{"formula": "SnRhFeTi", "sg": "F-43m", "case": "double counting: fixed, bands: r2scan, kelvin: 600", "xc": "r2SCAN+DMFT at 600 K with a fixed double counting, paramagnetic", "energy gap from paramagnetic DMFT [eV]": 0.0, "maximum single-axis long-lived local moment of the paramagnetic phase from DMFT [μB]": 1.22, "maximum DMFT instantaneous local moment √⟨m_z²⟩ [μB]": 1.96}
{"formula": "Cu3Pd4Ti", "sg": "Im-3m", "case": "double counting: fixed, bands: r2scan, kelvin: 600", "xc": "r2SCAN+DMFT at 600 K with a fixed double counting, paramagnetic", "energy gap from paramagnetic DMFT [eV]": 0.0, "mass enhancement m*/m from DFT+DMFT": 1.30, "γ per formula unit (DMFT) [mJ/(mol K²)]": 21.0, "maximum single-axis long-lived local moment of the paramagnetic phase from DMFT [μB]": 0.40, "maximum DMFT instantaneous local moment √⟨m_z²⟩ [μB]": 1.59}
{"formula": "Ti8Ni2CaNaN12", "sg": "Pmma", "xc": "PBEsol+DMFT at 600 K with a fixed double counting, paramagnetic", "energy gap from paramagnetic DMFT [eV]": 0.0, "mass enhancement m*/m from DFT+DMFT": 2.87, "γ per formula unit (DMFT) [mJ/(mol K²)]": 110.2, "maximum DMFT instantaneous local moment √⟨m_z²⟩ [μB]": 1.36, "maximum single-axis long-lived local moment of the paramagnetic phase from DMFT [μB]": 0.56}
{"formula": "Mn2HfH2", "sg": "I-4", "case": "double counting: fixed, bands: r2scan, kelvin: 600", "xc": "r2SCAN+DMFT at 600 K with a fixed double counting, paramagnetic", "energy gap from paramagnetic DMFT [eV]": 0.0, "maximum single-axis long-lived local moment of the paramagnetic phase from DMFT [μB]": 1.91, "maximum DMFT instantaneous local moment √⟨m_z²⟩ [μB]": 2.71}
{"formula": "PdV3Sb4", "sg": "Cmcm", "case": "double counting: fixed, kelvin: 600", "xc": "PBEsol+DMFT at 600 K with a fixed double counting, paramagnetic", "energy gap from paramagnetic DMFT [eV]": 0.0, "mass enhancement m*/m from DFT+DMFT": 3.40, "γ per formula unit (DMFT) [mJ/(mol K²)]": 72.2, "maximum single-axis long-lived local moment of the paramagnetic phase from DMFT [μB]": 1.70, "maximum DMFT instantaneous local moment √⟨m_z²⟩ [μB]": 2.46}
{"formula": "Co4PdZn5", "sg": "P21", "case": "double counting: fixed, bands: r2scan, kelvin: 600", "xc": "r2SCAN+DMFT at 600 K with a fixed double counting, paramagnetic", "energy gap from paramagnetic DMFT [eV]": 0.0, "maximum single-axis long-lived local moment of the paramagnetic phase from DMFT [μB]": 0.51, "maximum DMFT instantaneous local moment √⟨m_z²⟩ [μB]": 1.42}
{"formula": "Co4YLaB4", "sg": "P4/mmm", "case": "double counting: fixed, bands: r2scan, kelvin: 600", "xc": "r2SCAN+DMFT at 600 K with a fixed double counting, paramagnetic", "energy gap from paramagnetic DMFT [eV]": 0.0, "mass enhancement m*/m from DFT+DMFT": 1.13, "γ per formula unit (DMFT) [mJ/(mol K²)]": 10.5, "maximum single-axis long-lived local moment of the paramagnetic phase from DMFT [μB]": 0.03, "maximum DMFT instantaneous local moment √⟨m_z²⟩ [μB]": 1.38}
{"formula": "beta-Nb2N", "xc": "PBEsol+DMFT at 600 K with a fixed double counting, paramagnetic", "energy gap from paramagnetic DMFT [eV]": 0.0, "mass enhancement m*/m from DFT+DMFT": 1.10, "γ per formula unit (DMFT) [mJ/(mol K²)]": 3.1, "maximum DMFT instantaneous local moment √⟨m_z²⟩ [μB]": 1.68, "maximum single-axis long-lived local moment of the paramagnetic phase from DMFT [μB]": 0.07, "observed": "Nb2N (phase not stated): band gap = 0 eV (a metal, no gap)"}
{"formula": "Fe9Al13Ge2", "sg": "P2/m", "xc": "PBEsol+DMFT at 600 K with a fixed double counting, paramagnetic", "energy gap from paramagnetic DMFT [eV]": 0.0, "mass enhancement m*/m from DFT+DMFT": 1.31, "γ per formula unit (DMFT) [mJ/(mol K²)]": 15.3, "maximum DMFT instantaneous local moment √⟨m_z²⟩ [μB]": 1.66, "maximum single-axis long-lived local moment of the paramagnetic phase from DMFT [μB]": 0.19}
{"formula": "MnLiC", "sg": "P4/nmm", "case": "double counting: fixed, bands: pbesol, kelvin: 600", "xc": "PBEsol+DMFT at 600 K with a fixed double counting, paramagnetic", "energy gap from paramagnetic DMFT [eV]": 0.0, "mass enhancement m*/m from DFT+DMFT": 1.92, "γ per formula unit (DMFT) [mJ/(mol K²)]": 12.5, "maximum single-axis long-lived local moment of the paramagnetic phase from DMFT [μB]": 0.63, "maximum DMFT instantaneous local moment √⟨m_z²⟩ [μB]": 1.95}
{"formula": "CrIr", "sg": "P-6m2", "xc": "PBEsol+DMFT at 600 K with a fixed double counting, paramagnetic", "energy gap from paramagnetic DMFT [eV]": 0.0, "mass enhancement m*/m from DFT+DMFT": 1.50, "γ per formula unit (DMFT) [mJ/(mol K²)]": 6.8, "maximum DMFT instantaneous local moment √⟨m_z²⟩ [μB]": 2.27, "maximum single-axis long-lived local moment of the paramagnetic phase from DMFT [μB]": 0.64}
{"formula": "Ti3MnFe4Co4AlSi3", "sg": "Fm-3m", "case": "double counting: fixed, kelvin: 600", "xc": "r2SCAN+DMFT at 600 K with a fixed double counting, paramagnetic", "energy gap from paramagnetic DMFT [eV]": 0.0, "maximum single-axis long-lived local moment of the paramagnetic phase from DMFT [μB]": 2.90, "maximum DMFT instantaneous local moment √⟨m_z²⟩ [μB]": 3.17}
{"formula": "L21 GaFeNi2", "case": "double counting: fixed, bands: r2scan, kelvin: 600", "xc": "r2SCAN+DMFT at 600 K with a fixed double counting, paramagnetic", "energy gap from paramagnetic DMFT [eV]": 0.0, "maximum single-axis long-lived local moment of the paramagnetic phase from DMFT [μB]": 2.48, "maximum DMFT instantaneous local moment √⟨m_z²⟩ [μB]": 2.70}
{"formula": "Fe3MoSc2", "sg": "R-3m", "case": "double counting: fixed, bands: r2scan, kelvin: 600", "xc": "r2SCAN+DMFT at 600 K with a fixed double counting, paramagnetic", "energy gap from paramagnetic DMFT [eV]": 0.0, "maximum single-axis long-lived local moment of the paramagnetic phase from DMFT [μB]": 0.70, "maximum DMFT instantaneous local moment √⟨m_z²⟩ [μB]": 1.91}
{"formula": "Be32Co3Fe12Nb", "sg": "I-4m2", "case": "double counting: fixed, bands: pbesol, kelvin: 600", "xc": "PBEsol+DMFT at 600 K with a fixed double counting, paramagnetic", "energy gap from paramagnetic DMFT [eV]": 0.0, "mass enhancement m*/m from DFT+DMFT": 2.15, "γ per formula unit (DMFT) [mJ/(mol K²)]": 253.7, "maximum single-axis long-lived local moment of the paramagnetic phase from DMFT [μB]": 0.99, "maximum DMFT instantaneous local moment √⟨m_z²⟩ [μB]": 1.92}
{"formula": "Cu6Co2Al5Se12", "sg": "P-4m2", "case": "double counting: fixed, bands: pbesol, kelvin: 600", "xc": "PBEsol+DMFT at 600 K with a fixed double counting, paramagnetic", "energy gap from paramagnetic DMFT [eV]": 0.0, "mass enhancement m*/m from DFT+DMFT": 1.79, "γ per formula unit (DMFT) [mJ/(mol K²)]": 27.4, "maximum single-axis long-lived local moment of the paramagnetic phase from DMFT [μB]": 0.59, "maximum DMFT instantaneous local moment √⟨m_z²⟩ [μB]": 1.57}
{"formula": "AlNiCo3Si3", "sg": "R3", "case": "double counting: fixed, bands: r2scan, kelvin: 600", "xc": "r2SCAN+DMFT at 600 K with a fixed double counting, paramagnetic", "energy gap from paramagnetic DMFT [eV]": 0.0, "mass enhancement m*/m from DFT+DMFT": 1.28, "γ per formula unit (DMFT) [mJ/(mol K²)]": 2.6, "maximum single-axis long-lived local moment of the paramagnetic phase from DMFT [μB]": 0.05, "maximum DMFT instantaneous local moment √⟨m_z²⟩ [μB]": 1.28}
{"formula": "Rh2CoSr2", "sg": "P-3m1", "case": "j: 0.2, double counting: fixed, bands: pbesol, kelvin: 600", "xc": "PBEsol+DMFT at 600 K with J = 0.2 eV and a fixed double counting, paramagnetic", "energy gap from paramagnetic DMFT [eV]": 0.0, "mass enhancement m*/m from DFT+DMFT": 1.58, "γ per formula unit (DMFT) [mJ/(mol K²)]": 60.8, "maximum single-axis long-lived local moment of the paramagnetic phase from DMFT [μB]": 0.66, "maximum DMFT instantaneous local moment √⟨m_z²⟩ [μB]": 1.42}
{"formula": "AlMn2Cr2", "sg": "R-3m", "case": "double counting: fixed, bands: pbesol, kelvin: 600", "xc": "PBEsol+DMFT at 600 K with a fixed double counting, paramagnetic", "energy gap from paramagnetic DMFT [eV]": 0.0, "mass enhancement m*/m from DFT+DMFT": 3.28, "γ per formula unit (DMFT) [mJ/(mol K²)]": 32.0, "maximum single-axis long-lived local moment of the paramagnetic phase from DMFT [μB]": 1.93, "maximum DMFT instantaneous local moment √⟨m_z²⟩ [μB]": 2.77}
{"formula": "Co5Si3", "sg": "I4/mcm", "case": "double counting: fixed, bands: pbesol, kelvin: 600", "xc": "PBEsol+DMFT at 600 K with a fixed double counting, paramagnetic", "energy gap from paramagnetic DMFT [eV]": 0.0, "mass enhancement m*/m from DFT+DMFT": 1.59, "γ per formula unit (DMFT) [mJ/(mol K²)]": 37.2, "maximum single-axis long-lived local moment of the paramagnetic phase from DMFT [μB]": 0.41, "maximum DMFT instantaneous local moment √⟨m_z²⟩ [μB]": 1.40}
{"formula": "Ti3LiTe6", "sg": "P-3m1", "xc": "PBEsol+DMFT at 600 K with a fixed double counting, paramagnetic", "energy gap from paramagnetic DMFT [eV]": 0.0, "mass enhancement m*/m from DFT+DMFT": 1.30, "γ per formula unit (DMFT) [mJ/(mol K²)]": 17.0, "maximum DMFT instantaneous local moment √⟨m_z²⟩ [μB]": 1.60, "maximum single-axis long-lived local moment of the paramagnetic phase from DMFT [μB]": 0.31}
{"formula": "Cu5Co3Mg8Sb8", "sg": "R3m", "case": "double counting: fixed, bands: pbesol, kelvin: 600", "xc": "PBEsol+DMFT at 600 K with a fixed double counting, paramagnetic", "energy gap from paramagnetic DMFT [eV]": 0.0, "mass enhancement m*/m from DFT+DMFT": 1.47, "γ per formula unit (DMFT) [mJ/(mol K²)]": 41.4, "maximum single-axis long-lived local moment of the paramagnetic phase from DMFT [μB]": 0.44, "maximum DMFT instantaneous local moment √⟨m_z²⟩ [μB]": 1.37}
{"formula": "CuPd3Ni4", "sg": "P4mm", "xc": "PBEsol+DMFT at 600 K with a fixed double counting, paramagnetic", "energy gap from paramagnetic DMFT [eV]": 0.0, "mass enhancement m*/m from DFT+DMFT": 2.14, "γ per formula unit (DMFT) [mJ/(mol K²)]": 126.0, "maximum DMFT instantaneous local moment √⟨m_z²⟩ [μB]": 1.06, "maximum single-axis long-lived local moment of the paramagnetic phase from DMFT [μB]": 0.45}
{"formula": "NiCa2LiN2", "sg": "P42/mnm", "case": "double counting: fixed, bands: pbesol, kelvin: 600", "xc": "PBEsol+DMFT at 600 K with a fixed double counting, paramagnetic", "energy gap from paramagnetic DMFT [eV]": 1.1, "maximum single-axis long-lived local moment of the paramagnetic phase from DMFT [μB]": 0.89, "maximum DMFT instantaneous local moment √⟨m_z²⟩ [μB]": 1.11}
{"formula": "Cu12GeV4S16", "sg": "R3m", "case": "double counting: fixed, bands: r2scan, kelvin: 600", "xc": "r2SCAN+DMFT at 600 K with a fixed double counting, paramagnetic", "energy gap from paramagnetic DMFT [eV]": 0.0, "mass enhancement m*/m from DFT+DMFT": 1.26, "γ per formula unit (DMFT) [mJ/(mol K²)]": 79.1, "maximum single-axis long-lived local moment of the paramagnetic phase from DMFT [μB]": 0.64, "maximum DMFT instantaneous local moment √⟨m_z²⟩ [μB]": 1.84}
{"formula": "Al2MnSi", "sg": "P63/mmc", "xc": "r2SCAN+DMFT at 600 K with a fixed double counting, paramagnetic", "energy gap from paramagnetic DMFT [eV]": 0.0, "mass enhancement m*/m from DFT+DMFT": 1.24, "γ per formula unit (DMFT) [mJ/(mol K²)]": 4.7, "maximum DMFT instantaneous local moment √⟨m_z²⟩ [μB]": 1.78, "maximum single-axis long-lived local moment of the paramagnetic phase from DMFT [μB]": 0.21}
{"formula": "Mn2Mo", "sg": "P63/mmc", "case": "double counting: fixed, bands: r2scan, kelvin: 600", "xc": "r2SCAN+DMFT at 600 K with a fixed double counting, paramagnetic", "energy gap from paramagnetic DMFT [eV]": 0.0, "maximum single-axis long-lived local moment of the paramagnetic phase from DMFT [μB]": 0.56, "maximum DMFT instantaneous local moment √⟨m_z²⟩ [μB]": 2.12}
{"formula": "Mo2O3", "sg": "Pbcn", "case": "double counting: following, bands: r2scan, kelvin: 600", "xc": "r2SCAN+DMFT at 600 K, paramagnetic", "energy gap from paramagnetic DMFT [eV]": 0.0, "mass enhancement m*/m from DFT+DMFT": 1.35, "γ per formula unit (DMFT) [mJ/(mol K²)]": 4.6, "maximum single-axis long-lived local moment of the paramagnetic phase from DMFT [μB]": 0.20, "maximum DMFT instantaneous local moment √⟨m_z²⟩ [μB]": 1.63}
{"formula": "Ru3Mn", "sg": "Pm-3m", "case": "j: 0.58, double counting: fixed, bands: pbesol, kelvin: 600", "xc": "PBEsol+DMFT at 600 K with J = 0.58 eV and a fixed double counting, paramagnetic", "energy gap from paramagnetic DMFT [eV]": 0.0, "mass enhancement m*/m from DFT+DMFT": 1.70, "γ per formula unit (DMFT) [mJ/(mol K²)]": 23.6, "maximum single-axis long-lived local moment of the paramagnetic phase from DMFT [μB]": 1.03, "maximum DMFT instantaneous local moment √⟨m_z²⟩ [μB]": 2.25}
{"formula": "ordered Hf0.5Ti0.5Fe2", "sg": "F-43m", "case": "double counting: fixed, bands: r2scan, kelvin: 600", "xc": "r2SCAN+DMFT at 600 K with a fixed double counting, paramagnetic", "energy gap from paramagnetic DMFT [eV]": 0.0, "maximum single-axis long-lived local moment of the paramagnetic phase from DMFT [μB]": 0.74, "maximum DMFT instantaneous local moment √⟨m_z²⟩ [μB]": 1.94}
{"formula": "Nb6Mn6ZnGaSi4", "sg": "P-62m", "case": "double counting: fixed, bands: r2scan, kelvin: 600", "xc": "r2SCAN+DMFT at 600 K with a fixed double counting, paramagnetic", "energy gap from paramagnetic DMFT [eV]": 0.0, "maximum single-axis long-lived local moment of the paramagnetic phase from DMFT [μB]": 0.99, "maximum DMFT instantaneous local moment √⟨m_z²⟩ [μB]": 2.27}
{"formula": "D019 Fe3Ge", "sg": "P63/mmc", "xc": "r2SCAN+DMFT at 600 K with a fixed double counting, paramagnetic", "energy gap from paramagnetic DMFT [eV]": 0.0, "maximum DMFT instantaneous local moment √⟨m_z²⟩ [μB]": 2.20, "maximum single-axis long-lived local moment of the paramagnetic phase from DMFT [μB]": 1.49}